{"compound": "antiperovskite tetramanganese nitride", "space_group": "No. 221", "method": "WC", "remark": "doubtful", "density of states within about 0.2 eV of the Fermi level [states/eV per atom]": 1.009, "spin polarisation near the Fermi level [%]": 55.86, "largest spin moment on one atom [μB]": 2.797, "lab value": "ordered moment 3.7 μB (for Mn, 300 K, corner Mn site, neutron diffraction)"}
{"compound": "B2 Ir3 Pt3 Ti2", "space_group": "No. 99", "method": "PBE", "density of states within about 0.2 eV of the Fermi level [states/eV per atom]": 0.498}
{"compound": "LaAlPAs", "space_group": "P3m1", "system": "on the lattice of InAlPAs", "method": "LDA", "calculated band gap [eV]": 0.0}
{"compound": "molybdenum monoarsenide (MoAs)", "space_group": "No. 109", "method": "WC", "remark": "doubtful: it includes the strain energy of another functional's geometry", "formation energy [eV/atom]": -0.2}
{"compound": "As1 In6 P5", "space_group": "No. 8", "system": "under uniaxial strain of -1% in the [001] direction", "method": "GFN1-xTB (tight binding)", "volume [Å³/atom]": 27}
{"compound": "indium(I) iodide (InI)", "space_group": "No. 63", "system": "under uniaxial strain of -1.6% in the [010] direction", "method": "r²SCAN+D3(BJ)", "hole mass (harmonic mean over directions) [m_e]": 0.264}
{"compound": "C1 Cr1 N1 Zr1", "space_group": "No. 123", "method": "LDA", "density of states within about 0.2 eV of the Fermi level [states/eV per atom]": 0.657, "mean Fermi velocity [10⁵ m/s]": 3.161, "spin polarisation near the Fermi level [%]": 41.63, "largest spin moment on one atom [μB]": 1.770}
{"compound": "F12 Ga1 Rb4 V1", "space_group": "No. 164", "system": "under uniaxial strain of -1.5% in the [0001] direction", "method": "PBEsol", "lowest optical phonon at the zone centre (negative if imaginary) [cm⁻¹]": 38.39}